Calculated properties

Y3Au3Bi4 (space group I-43d, No. 220), temperature: 300, bands: hse06, carriers: holes, doping: 19 | AMSET without the carriers' screening of phonons (r²SCAN's bands fitted to HSE06's, with spin-orbit coupling) | thermoelectric power from AMSET for 10¹⁹ holes/cm³ at 300 K 465 μV K⁻¹ | (S²σ)_max for hole doping (AMSET, T = 300 K) 107.0 μW/(cm K²) | (S²σ)_max for hole doping along the highest-PF axis (AMSET, T = 300 K) 107.0 μW/(cm K²) | thermoelectric power factor (PF) anisotropy ratio, best/worst axis, with hole doping optimized for the best axis (AMSET, T = 300 K) 1.0 | peak p-type ZT at 300 K with an assumed lattice thermal conductivity 1.44
TaCoGe (space group F-43m), temperature: 300, bands: hse06, carriers: holes, doping: 19 | AMSET without the carriers' screening of phonons (r²SCAN's bands fitted to HSE06's, with spin-orbit coupling) | thermoelectric power from AMSET for 10¹⁹ holes/cm³ at 300 K 445 μV K⁻¹ | (S²σ)_max for hole doping (AMSET, T = 300 K) 78.1 μW/(cm K²) | (S²σ)_max for hole doping along the highest-PF axis (AMSET, T = 300 K) 78.1 μW/(cm K²) | thermoelectric power factor (PF) anisotropy ratio, best/worst axis, with hole doping optimized for the best axis (AMSET, T = 300 K) 1.0 | peak p-type ZT at 300 K with an assumed lattice thermal conductivity 1.16
Sc5Pt2Au3Sn3Bi2 (space group Imm2, No. 44), temperature: 300, bands: hse06, carriers: holes, doping: 19 | AMSET without the carriers' screening of phonons (r²SCAN's bands fitted to HSE06's, with spin-orbit coupling) | thermoelectric power from AMSET for 10¹⁹ holes/cm³ at 300 K 278 μV K⁻¹ | (S²σ)_max for hole doping (AMSET, T = 300 K) 50.7 μW/(cm K²) | (S²σ)_max for hole doping along the highest-PF axis (AMSET, T = 300 K) 52.4 μW/(cm K²) | thermoelectric power factor (PF) anisotropy ratio, best/worst axis, with hole doping optimized for the best axis (AMSET, T = 300 K) 1.1 | peak p-type ZT at 300 K with an assumed lattice thermal conductivity 0.86
half-Heusler ZrIrAs (space group F-43m, No. 216), temperature: 300, bands: hse06, carriers: holes, doping: 19 | AMSET (r²SCAN's bands fitted to HSE06's, with spin-orbit coupling) | thermoelectric power from AMSET for 10¹⁹ holes/cm³ at 300 K 271 μV K⁻¹ | (S²σ)_max for hole doping (AMSET, T = 300 K) 40.6 μW/(cm K²) | (S²σ)_max for hole doping along the highest-PF axis (AMSET, T = 300 K) 40.6 μW/(cm K²) | thermoelectric power factor (PF) anisotropy ratio, best/worst axis, with hole doping optimized for the best axis (AMSET, T = 300 K) 1.0 | peak p-type ZT at 300 K with an assumed lattice thermal conductivity 0.69